Simulation summary

At the r2SCAN ΔSCF on HSE06+D3(BJ) geometries level, an S atom (bonded to 3 Mo at 2.39 to 2.40 Å; 2.9 Å from the defect's centre; 1.5 Å into the monolayer MoS2 from the interface) at an O vacancy (charge +2; 1.1 Å into the amorphous HfO2 from the interface) in a stack of amorphous HfO2 film on a monolayer of MoS2 (remark: atoms' shifts narrowly missed their lab check; one small model of the interface; the defect has rebonded away from its first site) shows a S 2p core-level shift from the average line within undefected single-layer MoS2 of 0.17 eV. According to ωB97M-V//ωB97X-D3(BJ), the reaction of Hf(CH3O)3(OH) with H2O to form Hf(CH3O)2(OH)2 and CH3OH in the gas phase (remark: this method missed its lab check on transition metals' reaction enthalpies) has a 298 K reaction enthalpy of 7.4 kJ/mol, a reaction free energy ΔG at 100 °C and 1 bar of -3.2 kJ/mol, a reaction free energy ΔG at 200 °C and 1 bar of -7.0 kJ/mol, a reaction free energy ΔG at 300 °C and 1 bar of -11.0 kJ/mol and a reaction free energy ΔG at 400 °C and 1 bar of -15.2 kJ/mol. According to hybrid DFT (HSE06), a regular Si-O bond near the interface of SiO2 on relaxed Si0.25Ge0.75(001) (0.4 Å into the Si0.25Ge0.75 from interface 1, total charge 0, reaction: Si-O + H2 → Si-H + H-O) (remark: one path at one site in one model; the products have a lower arrangement; not checked against measurements) has an ETS − EFS of 0.89 eV and a reaction energy of 1.26 eV. At the RPBE on rescaled r2SCAN geometries level, N trapped at a vacancy of Ti in Ti5Si3 (space group P6_3/mcm) (most stable inequivalent Ti site, N coordinated by 5 Ti, vacancy formation included, μ_N from N2 gas, μ_Ti from elemental Ti) (remark: not checked against measurements; a site further from the vacancy may bind it more) shows a dissolution energy neglecting zero-point vibrations of 0.54 eV and a solution energy with zero-point vibrational energy (ZPVE) evaluated at the r2SCAN level of 0.55 eV. According to PBE0-D3(BJ)//ωB97X-D3(BJ), the gas-phase ion-pair formation e⁻ + GaMe3(py) → GaMe3⁻ + pyridine⁺ + e⁻ (py: pyridine) (remark: not checked against measurements) has a thermochemical threshold at 0 K of 9.84 eV. According to DFT (r2SCAN), a complex of H at an interstitial site and an Y substitutional on Zr (H_{i}–Y_{Zr}) in ordered Hf0.5Zr0.5O2 (space group Pc) (spin-polarized, total moment 1 μB at charge state +1 and 0 μB at charge state 0, not the lowest-energy structure but a metastable one at charge state 0) (remark: the same atoms are lower as another defect; one charge would lose its carrier to a band; the host also self-traps holes; such energies were too low in their lab check) has an E_abs for hole photoemission to the valence band from q = +1 (vertical) of 0.90 eV. According to r2SCAN on r2SCAN+rVV10 geometries, a C atom (in C4H12NSi; bonded to 2 H, N and C; one of 2 alike) of the adsorbed product of the step SiH2(NEt2)2 → SiH2(NEt2)* + NEt2* on bare TiN(100) (coverage 0.86 per nm²) (remark: the program warned about the relaxation's electronic state; the product may have lower forms; the hole is probably overscreened in this small cell) has a QTAIM charge of C in the presence of the core hole, including the hole's charge of -0.77 e and an adsorbate Bader electron gain in the core-hole state (overstates charge transfer) of 0.52. According to DFT (r2SCAN), Hf0.75Zr0.25O2:Sc (Pca2₁, 12.5% cation-site substitution, 3.12% of O sites vacant for charge balance) (0 GPa, Hf21Zr7Sc4O62 quasirandom supercell, single configuration) (remark: not checked against measurements) has a Hill bulk modulus, BH of 207 GPa and a VRH shear modulus of 91 GPa. At the RPBE//r2SCAN+rVV10 level, the ligand transfer F* + SiHCl(CH3)2 → Cl* + SiHF(CH3)2, which hands Cl to a top Hf atom (originally bonded to 6 F) on HfF4(100) surface (in-plane supercell area: 1.52 nm2) (remark: r2SCAN+rVV10 missed its lab check on barriers; a more strongly bound state lies off this path) shows an effective barrier including desorption, defined as the largest rise from any state to a later state of 1.00 eV. According to r2SCAN-D4/SMD//B3LYP-D4, the aqueous oxidation of the Si-As bond of SiH2(OH)-AsH2 (a cluster model of arsenic-doped silicon) by peracetic acid with HF (extra explicit H2O: 3, etchant: 1 M and preassociated, oxidation: multistep) (remark: this method missed its lab check; the change with temperature is unreliable) has a log10(k_Eyring/s⁻¹) per bond at 80 °C with 1 mol/L pre-associated etchant of 2.8. According to r2SCAN+rVV10, a 2-atom Mn cluster supported on H-covered Ru(0001) (one full layer of H, all in fcc hollows) (lowest-energy non-flat-lying structure) has a shortest intracluster Mn–Mn distance of 2.52 Å, a shortest distance to a surface H atom of 1.94 Å, a total Bader charge of the cluster of 0.86 e, a total Hirshfeld spin moment of the cluster of 0.6 μ_B and an E_adh (vs. isolated cluster at its as-adsorbed geometry, positive if bound) of 3.29 eV. At the hybrid DFT (HSE06) level, a Ga vacancy near the interface of SiO2 on the polar faces of GaN (5.9 Å into the GaN from interface 1, the Ga face, (0001), of GaN against SiO2, at a site bonded to 4 N) (remark: one site in one model; the defect moves or rebonds away from this site) shows a net spin magnetic moment in charge state +2 of 1 μ_B, a minimum N–N distance across the vacancy (q = +2) of 1.43 Å and a largest Hirshfeld-projected spin on any one atom, an N atom, charge state +2 of 0.42 μ_B. According to PBEsol on HSE06 geometries, a complex of an Y substitutional on Zr and a Nb substitutional on Zr (Y_{Zr}–Nb_{Zr}) in monoclinic ZrO2 (charge +1, spin 1/2, about C1 symmetry, nucleus: Zr with 7 O at 2.07 to 2.19 Å, 2.19 Å from the atom with the most spin) (remark: the isotropic part lacks core polarization) has a b(⁹¹Zr) (axial hf coupling, A∥ = a + 2b) of 0.25 MHz. At the r2SCAN on r2SCAN+rVV10 geometries level, a Ti atom (in C12H21O5Ti; bonded to 2 O and 3 C, and to O of the surface) of the adsorbed product of the step O-Ti(C5Me5)(OMe)2* + O3 → O-Ti(OMe)2(C5Me5O3)* (earlier: Ti(C5Me5)(OMe)3 binds at O-H and loses OMe as MeOH) on (101) face of alpha-cristobalite SiO2 carrying 4.9 hydroxyls per square nanometre as single silanols (adsorbate coverage of 0.61 per nm²) (remark: the product may have lower forms) shows a Bader effective charge of titanium in the ground state of 2.09 e, a QTAIM charge of Ti in the presence of the core hole, including the hole's charge of 1.82 e and an adsorbate Bader electron gain in the core-hole state (overstates charge transfer) of 0.25. According to ωB97M-V//ωB97X-D3(BJ), gaseous CoCp(CO)(CNMe) (name: carbonyl(cyclopentadienyl)(methyl isocyanide)cobalt) (remark: not checked against measurements; spin-contaminated) has an anion vertical detachment energy of 1.14 eV. At the harmonic transition-state theory on RPBE//rev-vdW-DF2 level, the reaction CH3CHCHC* → CH2CHCHC* + H* on Mo/Si-terminated tetragonal MoSi2(110) shows a log10 of the forward rate constant in s⁻¹ at 200 °C of 0.6, a log10 of the forward rate constant in s⁻¹ at 300 °C of 2.7, a log10 of the forward rate constant in s⁻¹ at 400 °C of 4.2 and a common logarithm of the rate constant of the back reaction in s⁻¹ per site, at 300 °C and unit coverages of 7.4. According to RPBE, migration of W along a Σ3 [1-10](112) symmetric tilt grain boundary in fcc-Ir (remark: the same calculation in r2SCAN missed its lab check) has a substitutional W energy relative to the most stable W site there of 0.00 eV and a relative stability of the W_Ir–V_Ir pair (energy above the most stable W state there) of 1.38 eV. At the DD-PBE0 on HSE06 geometries level, Ti on Hf's site next to Y on Hf's site in monoclinic HfO2 (space group P21/c) (charge 0, spin 1/2, about C1 symmetry, nucleus: Ti with 6 O at 1.84 to 2.15 Å, part of the defect, 2.79 Å from the atom with the most spin) (remark: not checked against measurements; a lower, rearranged state exists) shows a ⁴⁷Ti quadrupolar coupling constant of -16.1 MHz. According to RPBE on rescaled r2SCAN geometries, a free-standing 0.42 nm thick (110) film of ZrAl3 (space group I4/mmm) (D0_23 structure, 3-layer slab, both surfaces Al-terminated) (remark: this method missed its lab check on elements' work functions; partly reconstructed from the ideal cut) has a workfunction ϕ of 4.22 eV. At the CCSD(T)//ωB97X-D3(BJ) level, the gas-phase dissociation SbMe2Ph → SbMePh + CH3 (remark: not checked against measurements) shows a BDE at 0 K of 2.46 eV. According to HSE06 ΔSCF on r2SCAN+rVV10 geometries, a Si atom (in Cl2Si; bonded to 2 Cl, and to 2 N of the surface) of reacted SiCl4 (split into Cl2Si (on N) and 2 × Cl (on Si)) on bare β-Si3N4(10-10) (coverage 0.76 per nm²) (remark: not checked against measurements; other products may be lower) has a XPS chemical shift of Si 2p3/2 vs. Si bonded to 4 Cl in SiCl4(g) of -1.69 eV. At the r2SCAN on r2SCAN+rVV10 geometries level, the reaction W-O + H2S → W-SH + H-O of one molecule with one W-O bond in WO3 with an amorphous structure (at a typical W–O–W linkage of 124°, breaking bond 1.81 Å, target W bonded to 4 O, leaving O to 2 W) (remark: the same calculation in r2SCAN+rVV10 missed its lab check on reaction energies; a learned potential made the glass; its cells are open ones, with large voids; the search is unsure in glasses with a metal; the attacked bond doesn't fully break) shows a ΔrE relative to the infinitely separated molecule and glass, negative if exoergic of 0.48 eV. According to LAK on r2SCAN geometries, an O atom (bonded to 4 In at 2.11 to 2.51 Å) in amorphous In-Zn oxide (In:Zn = 1:3) (defect-free, quenched sample 6) (remark: such values missed their lab check; a learned potential made the glass) has a ¹⁷O quadrupolar coupling constant C_Q of 1.84 MHz. According to LC-ωPBE-D3(BJ)/SMD//B3LYP-D4, aqueous-phase Si–Cl bond breaking by F⁻ attack on a Si(SiH3)3–Cl cluster representing silicon after halogen etching (plus 4 explicit H2O, etchant conc. 1 M, proceeding associatively) (remark: this method missed its lab check; no saddle was found, so a constrained structure stands in for it) has a ΔG‡(TS2) with respect to the separated reactants for Si–Cl bond scission at 25 °C of -14.6 kJ/mol. According to ωB97X-D3(BJ), the transition state of the gas-phase ligand exchange PtH(CH3)(cod) + SiH4 → PtH2(cod) + SiH3CH3 (singlet path, step 2 of 2; cod: 1,5-cyclooctadiene) has a modulus of the imaginary frequency ω‡ of 295 1/cm, a length of the additional Pt-Si bond between the two reactants of 2.49 Å, a Mayer bond order (MBO) of the additional Pt–Si bond linking the reactants of 0.49 and a total Hirshfeld charge of the reactant 1 fragment of 0.19 e. According to LAK with a full core hole on r2SCAN geometries, an O atom (neighbours Ga at 1.84 Å (which has 4 O), In at 2.12 Å (4 O), In at 2.16 Å (5 O)) in amorphous InGaZnO4 (cooled at 270 K/ps) (defect-free, quenched sample 7, 1 eV broadening, energy scale calibrated to ZnO's measured peak) (remark: not checked against measurements; a learned potential made the glass) has an O K-edge XANES peak height (absolute cross section, peak 1 of 5) of 1.07 Mb, a X-ray absorption cross-section σ at the 2nd of 5 O K-edge peaks of 0.82 Mb, an O K-edge absorption cross section at the 3rd of 5 peaks of 0.81 Mb, an O K-edge absorption cross section at the 4th of 5 peaks of 0.45 Mb and an O K-edge absorption cross section at the 5th of 5 peaks of 0.40 Mb. According to DFT (r2SCAN), an O atom (bonded to 4 In; 3.49 Å from the defect) at an O vacancy holding two H (charge 0; as two H on metals; the missing O was bonded to 2 In and 1 Ga; nearest metals Ga at 1.9 Å, In at 2.0 Å, In at 2.1 Å, In at 3.4 Å and In at 3.8 Å) in non-crystalline In-Ga oxide of metal composition In:Ga = 2:1 (remark: such values missed their lab check; a learned potential made the glass; the structure isn't a minimum in HSE06; includes a lasting rearrangement of the glass) has a ¹⁷O quadrupolar coupling constant C_Q of 2.28 MHz and an asymmetry parameter η of the electric field gradient tensor of 0.72. According to optB88-vdW//rev-vdW-DF2, the reaction (CH3)3CNH2* → (CH3)3CNH* + H* on Mo(110) precovered with 2.3 (Cp) per nm² (1.75 nm² cell) (remark: the same calculation in rev-vdW-DF2 missed its lab check on clean surfaces' barriers) has an activation energy (Ea) relative to the adsorbed reactant state of 0.78 eV. At the PBEsol on r2SCAN geometries level, W diffusion by exchange with a vacancy in IrSi (space group Pnma) (substitutional on the Ir site, paired with an Ir vacancy, b < a < c setting) (remark: not checked against measurements) shows a vacancy–solute binding energy, positive for attraction of 0.14 eV. According to TASK, the La_Si defect near the polar-face SiO2/4H-SiC interface (within the 4H-SiC layer, 0.9 Å from its C-polar (000-1) face adjoining SiO2 at interface 2, site bonded to 4 C) (remark: one site in one model; includes a wider rearrangement of the stack) has a defect effective U parameter centered on charge state 0 of 0.97 eV. According to LAK on r2SCAN geometries, a Ga atom (bonded to 4 O; 2.85 Å from the defect) at an O vacancy with one H 2.5 Å away (charge -1; as H on metal; the missing O was bonded to 3 In; the metals nearest to the vacant site are In at 1.6 Å, In at 1.9 Å, In at 2.2 Å, Ga at 3.2 Å and In at 3.5 Å) in non-crystalline In-Ga oxide of metal composition In:Ga = 1:1 (remark: such values missed their lab check; a learned potential made the glass; metals trap two of the electrons, and in HSE06 such forms are almost never as stable as charge +1; the sign means little, as η is near 1) has a nuclear quadrupole coupling constant C_Q of ⁷¹Ga of -20.0 MHz. According to ωB97X-D3(BJ), the reaction of WBr2F3 with HF to form WBrF4 and HBr in the gas phase has a length of the reacting W–Br bond in the first reactant of 2.37 Å, a MBO of the reacting W–Br bond in reactant 1 of 1.24, a Hirshfeld stockholder charge of the first reactant's tungsten atom of 0.71 e, an internuclear distance of the reacting H–F bond in the second reactant of 0.93 Å and a Mayer bond order of the second reactant's reacting hydrogen–fluorine bond of 0.97.